DFT results

When OsTm4TbTe4 in C2/m is calculated with r²SCAN+rVV10, the formation enthalpy is -1.3 eV atom⁻¹.
When Ni2FeGe2As in Pnma is calculated with PBEsol, the bulk modulus B_0 is 164 GPa.
We ran r2SCAN on CrN2 in P-6m2 and found that its theoretical density is 5.69 g cm⁻³ and its energy of cohesion is 4.68 eV atom⁻¹.
When NbEuPrSrO6 in P-1 is calculated with r2SCAN (remark: not an altermagnet), the degree of spin polarisation of a current flowing in the best direction is 0.00 %, the maximum altermagnetic spin splitting is 0.00 eV and the mean altermagnetic band splitting is 0.000 eV.
When a GaBiO3(11-2) slab in Cm is calculated with r2SCAN, the E_surf is 0.9 J/m^2.
We ran G0W0@HSE06 with spin-orbit coupling on Tl2PoTe3 in P-3m1 (start: HSE06) and found that its classification margin from one-shot GW is 0.28 eV, its E_inv (G0W0, negative for inverted bands) is 0.28 eV and its lasting inversion energy E_inv at the G_0W_0 level is 0.28 eV.
We ran r2SCAN on the (331) surface of cubic K2SiF6 in Fm-3m and found that its E_surf is 0.2 J/m^2.
When Co3C2 in C2/m is calculated with r2SCAN, the calculated band gap E_g is 0.0 eV.
When SnS3 in P1 is calculated with r²SCAN+rVV10, the calculated minimum direct energy gap is 0.75 eV.
We ran r²SCAN+rVV10 on Ir2RuO7 in C2/c and found that its maximum magnetic moment on an individual atom is 0.73 Bohr magnetons, its saturation magnetization is 0.00 T, its absolute spin polarisation at the Fermi level is 0.00 % and its energy advantage of parallel spin alignment over the best alternative arrangement is -75 meV per magnetic atom.
When OsBiO4 in C2/c is calculated with HSE06, the calculated minimum direct energy gap is 1.82 eV.
We ran r2SCAN on CrZr2Si2 in P4/mbm and found that its net magnetic moment μ is 0.0 μB/atom.
When Ga2Ge7 in P-3m1 is calculated with r2SCAN, the formation enthalpy is 0.1 eV atom⁻¹.
We ran r²SCAN+D4 on Lu2SiBr2 in P-3m1 and found that its rigidity modulus is 16 GPa and its Young's modulus of elasticity is 41 GPa.
When Zr2InFeAsO5 in P21/c is calculated with r2SCAN, the calculated band gap E_g is 0.0 eV.
We ran r²SCAN+rVV10 on BaNb2Co2As4 in Pmna and found that its formation enthalpy is -0.6 eV atom⁻¹.
When Nb2VO7 in P21/c is calculated with r²SCAN+U+rVV10, the theoretical density is 5.15 g cm⁻³ and the energy above the lowest-energy combination of other phases is 23 meV/atom.
We ran r2SCAN on α-PbF2 in Pnma and found that its calculated band gap E_g is 4.8 eV. Experimentally, PbF2 (CaF2 type, Fm-3m) has a band gap of 5.0 eV (approximate).
We ran r²SCAN+rVV10 on WS4 in P-1 and found that its formation enthalpy is -0.5 eV atom⁻¹.
We ran r2SCAN on Lu2Sr2O5 in Pbam and found that its net magnetic moment μ is 0.0 μB/atom.
When RaAc2O4 in Pnma is calculated with HSE06, the net magnetic moment μ is 0.0 μB/atom.
When NbFeMnCaN4 in P-421m is calculated with r2SCAN, the formation enthalpy is -0.9 eV atom⁻¹.
When VTi3N4 in Pm-3m (double counting: fixed, bands: r2scan, kelvin: 600) is calculated with r²SCAN+DMFT at 600 K with a fixed double counting, paramagnetic, the DMFT bandgap E_g in the PM phase is 0.0 eV, the DMFT long-time local moment along one axis in the paramagnetic state, maximum over sites is 1.10 Bohr magnetons and the maximum instantaneous local moment along a single axis (DMFT) is 2.01 Bohr magnetons.
We ran r2SCAN on Ti2CaTe5 in Cm and found that its theoretical density is 5.18 g cm⁻³, its energy above the lowest-energy combination of other phases is 51 meV/atom, its energy of cohesion is 3.90 eV atom⁻¹ and its N(E_F) is 0.32 per eV per atom.